crystal & space group & measured & functional & remark & result \\
\hline
monoclinic UNpTiO6 & Pc, monoclinic & - & r2SCAN & the magnetic order is undecided & largest atomic moment 2.71 μB; magnetisation 0.52 T; lead of parallel spins over the best other order 1 meV per magnetic atom \\
orthorhombic Hg3Au2S4 & Ccce, orthorhombic & - & r2SCAN+rVV10 & - & theoretical least direct gap 1.73 eV \\
monoclinic Sr2As2O7 & C2/m, monoclinic & - & r2SCAN+rVV10 & - & volume 16.0 Å³ per atom \\
monoclinic Gd3Mg5Tl4 & P2/m, monoclinic & - & r2SCAN & - & density 7.78 g/cm³; cohesive energy 2.69 eV/atom; states at Fermi level 0.504 per eV per atom \\
rhombohedral TiGeO3 & R-3, rhombohedral & - & HSE06 & - & theoretical least direct gap 2.41 eV \\
tetragonal SmSiO2N & P4/mmm, tetragonal & - & PBE & 4f moments left out & net magnetic moment 0.00 μB per atom \\
spinel MnFe2O4 & Fd-3m & ordered moment = 4.6 μB (spinel, for Mn, 4.2 K, tetrahedral A site, neutron diffraction), saturation magnetisation = 0.515 T (298 K) & r2SCAN & - & largest atomic moment 3.86 μB; magnetisation 0.77 T; size of the spin polarisation at Fermi level 100 %; lead of parallel spins over the best other order -288 meV per magnetic atom \\
tetragonal CsTlTe2 & I-4m2, tetragonal & - & r2SCAN+rVV10 & - & formation energy -0.65 eV per atom \\